First-principles data

When 4H-SiC(11-20) + 11.2 HCl/nm² (adsorbed on the bare surface) (1.07 nm² slab cell) is calculated with r²SCAN+rVV10 (remark: a rebuilt layer, which a real surface needn't reach; from a provisional projection), the initial mean ICOHP of intact Si–C backbonds, surface Si later bonded to 1 added Cl is -8.34 eV and the post-modification mean ICOHP of surviving back bonds to C at surface Si bonded to 1 added Cl is -7.26 eV.